Calculated properties

r2SCAN gives Mn6FePt [P4/mmm] a theoretical E$_g$ (with SOC) of 0.00 eV.